PBEsol run on Mg3ZnO4 (Cmmm), +2.4% biaxial strain in the (001) plane, other dimensions held finished: computed smallest direct gap = 3.029 eV
PBE+D3(BJ) run on ZnO (P63/mmc, hexagonal) finished: computed smallest direct gap = 0.691 eV; vs measured: ZnO (P63mc): band gap = 3.2 eV (bulk)
HSE06 run on InScN2 (P4/mmm, tetragonal), shear strain of +2.25% between the [100] and [001] directions finished: computed smallest direct gap = 2.017 eV
LDA run on HfSiO4 (F-43m, cubic), constrained to the TiSiO4 lattice finished: computed smallest direct gap = 4.880 eV
PBE0 run on InScO3 (P63/mmc, hexagonal), constrained to the ScGaO3 lattice finished: computed smallest direct gap = 5.542 eV
PBE run on RbNaBi2O4 (C2) finished: computed smallest direct gap = 2.148 eV
PBEsol run on TiBr2, freestanding sheet finished: computed smallest direct gap = 0.397 eV
PBE run on Li4RbCsCl6 (C2/m, monoclinic), -0.5% biaxial strain parallel to (001) finished: computed smallest direct gap = 5.210 eV